Computed values

## ordered Zr0.5Ti0.5Si in P21/m, (010) slab, 3.7 Å film
DFT (LDA) results
density of electronic states g(E) within roughly 0.2 eV on either side of the Fermi level: 0.740 states/eV per atom

## NiAgCu2 in I-4m2
DFT (LDA) results
density of electronic states g(E) within roughly 0.2 eV on either side of the Fermi level: 0.482 states/eV per atom
mean Fermi velocity ⟨vF⟩: 5.698 10⁵ m/s

## PdNi2 in I4/mmm, (101) slab, 5.2 Å film
DFT (LDA) results
density of electronic states g(E) within roughly 0.2 eV on either side of the Fermi level: 2.070 states/eV per atom
spin polarization around the Fermi energy: -83.93 %
highest spin moment of any atom: 0.837 μB

## 2H-TaS2
DFT-PBE results
density of electronic states g(E) within roughly 0.2 eV on either side of the Fermi level: 0.740 states/eV per atom

## δ-TiH2 in Fm-3m, (110) slab, 6.2 Å film
RPBE results
density of electronic states g(E) within roughly 0.2 eV on either side of the Fermi level: 0.612 states/eV per atom

## HfWN2 in P-6m2, (11-20) slab, 4.4 Å film
DFT-PBE results
density of electronic states g(E) within roughly 0.2 eV on either side of the Fermi level: 0.796 states/eV per atom

## Nb2VCN2 in I4/mmm, (001) slab, 20.0 Å film
DFT-PBEsol results
density of electronic states g(E) within roughly 0.2 eV on either side of the Fermi level: 0.547 states/eV per atom

## LiOsO3 in R-3c, (11-20) slab, 7.6 Å film
DFT-PBEsol results
density of electronic states g(E) within roughly 0.2 eV on either side of the Fermi level: 0.373 states/eV per atom

## NaBi in P4/mmm, (110) surface, 4.8 Å film
r2SCAN+rVV10 results
density of electronic states g(E) within roughly 0.2 eV on either side of the Fermi level: 0.285 states/eV per atom

## MgCu in P4mm, (110) slab, 4.4 Å film
DFT-PBEsol results
remark: doubtful
density of electronic states g(E) within roughly 0.2 eV on either side of the Fermi level: 0.424 states/eV per atom

## ordered W0.5Mo0.5Si2 in C2/m, (100) slab, 3.9 Å film
DFT-PBE results
density of electronic states g(E) within roughly 0.2 eV on either side of the Fermi level: 1.102 states/eV per atom

## Ni2GeSi in P21/m, (010) surface, 10.1 Å film
LDA (VWN) results
density of electronic states g(E) within roughly 0.2 eV on either side of the Fermi level: 0.366 states/eV per atom

## Sn2PbSi in R3m, (11-20) slab, 4.5 Å film
DFT-r2SCAN results
remark: doubtful
density of electronic states g(E) within roughly 0.2 eV on either side of the Fermi level: 0.525 states/eV per atom

## PtPdSi in C2/m, (010) slab, 7.9 Å film
DFT-r2SCAN results
density of electronic states g(E) within roughly 0.2 eV on either side of the Fermi level: 0.513 states/eV per atom

## TiZrPTe2 in R3m, 2D slab, 1 layer
DFT (LDA) results
density of electronic states g(E) within roughly 0.2 eV on either side of the Fermi level: 0.452 states/eV per atom

## TaRuNiAl in P4mm, (110) surface, 4.3 Å film
DFT-PBEsol results
density of electronic states g(E) within roughly 0.2 eV on either side of the Fermi level: 0.677 states/eV per atom

## Fe2CoPt in Cmcm, (001) slab, 4.1 Å film
DFT-r2SCAN results
density of electronic states g(E) within roughly 0.2 eV on either side of the Fermi level: 0.470 states/eV per atom
spin polarization around the Fermi energy: -44.32 %
highest spin moment of any atom: 3.275 μB

## TiMo2Si6 in C222, (001) slab, 6.5 Å film
DFT-PBE results
density of electronic states g(E) within roughly 0.2 eV on either side of the Fermi level: 0.585 states/eV per atom

## ordered PtGe0.5Si0.5 in Pmma, (100) slab, 9.8 Å film
DFT-PBEsol results
density of electronic states g(E) within roughly 0.2 eV on either side of the Fermi level: 0.200 states/eV per atom

## MnFe in P4/mmm, (110) surface, 8.6 Å film
DFT-PBEsol results
remark: doubtful
density of electronic states g(E) within roughly 0.2 eV on either side of the Fermi level: 1.805 states/eV per atom

## TiTaSi4 in F222
DFT-PBE results
density of electronic states g(E) within roughly 0.2 eV on either side of the Fermi level: 0.251 states/eV per atom

## NiAl in R-3m, (11-20) surface, 5.5 Å film
DFT-PBE results
remark: doubtful
density of electronic states g(E) within roughly 0.2 eV on either side of the Fermi level: 0.573 states/eV per atom

## Ti2Zn, (001)-oriented film, about 11 Å thick, with Hf for the outermost Ti
DFT-PBEsol results
density of electronic states g(E) within roughly 0.2 eV on either side of the Fermi level: 0.819 states/eV per atom
spin polarization around the Fermi energy: 8.48 %
highest spin moment of any atom: 0.109 μB

## LaPt2GeSi in P4/nmm, (100) slab, 4.4 Å film
DFT-PBEsol results
density of electronic states g(E) within roughly 0.2 eV on either side of the Fermi level: 0.753 states/eV per atom